Calculated properties

DFT-PBEsol gives rhombohedral ordered InGa0.5Al0.5O3 (space group R3) (+1% isotropic strain within the (11-20) plane) a (11-20) out-of-plane strain of -0.845 %.

DFT (LDA) predicts that hexagonal nickel selenide (-2% isotropic strain within the (11-20) plane) has a (11-20) out-of-plane strain of 2.488 %.